Simulation summary

GaAlSb2 (P-4m2, No. 115) by at 0 K, r²SCAN -> largest clamped electro-optic coefficient 4.11 pm/V, n³r^S in the optimum orientation 182.2 pm/V, maximum ratio of clamped n³r to the dielectric constant in the field direction 13.18 pm/V